Cl6 Mn1 Sn1 (R3), ε_biax = +2% in the (0001) plane by LDA → magnetization M 0.6 μB per atom
Bi2 Pb1 Si1 (R3m), under 2 GPa by LDA → calculated bandgap 0.0 eV
zb-MnAs by PET-OMat-S (machine-learned potential) → E_f 0.2 eV per atom [measured: MnAs (hexagonal, P63/mmc): formation enthalpy -57 kJ/mol (298 K)]
Ge2 Se3 Sn1 (Immm) by WC → E_f -0.3 eV per atom